{"formula": "amorphous SiO2", "case": "one Ne atom, at one cell's bottleneck, in a ring of 6 Si and 6 O atoms, centred 2.3 Å from the nearest atom of the undisturbed glass, closest contact Ne to O 2.51 Å", "xc": "r²SCAN+rVV10", "remark": "a learned potential made the glass", "jump length across the barrier [Å]": 4.3, "maximum net host-atom displacement Δr_max for the jump [Å]": 0.1, "diffusion barrier of that individual hop from its less stable site, with coarser settings [eV]": 0.33, "ΔE‡ for that one hop from the deeper to the shallower site (coarser settings) [eV]": 0.36}